DFT results

[HISS + one-dimensional multiphonon theory with HSE06 coupling] baddeleyite-type hafnia, point defect As(O), at the O site with 4 Hf neighbors (average distance 2.20 Å), spin moment 0 μB in the +5 charge state and 1 μB in the +4 charge state, with the +5 charge state in a metastable structure (remark: it has rearranged away from the named sites; one charge is never the lowest (negative U); an unsure charge correction; from an extrapolated curve; other routes probably dominate; such values missed their lab check badly, and real capture can be far faster): direct multiphonon capture cross-section at 300 K (electron capture at charge +5) = 3.5e-17 cm²
[DD-r²SCAN + one-dimensional multiphonon theory with HSE06 coupling] 4H-silicon carbide, point defect Cd(Si), at the h site of Si, total magnetic moment 2 μ_B for q = 0 and 1 μ_B for q = -1 (remark: from an extrapolated curve; other routes probably dominate; such values missed their lab check badly, and real capture can be far faster): direct multiphonon capture cross-section at 300 K (hole capture at charge -1) = 4.6e-17 cm²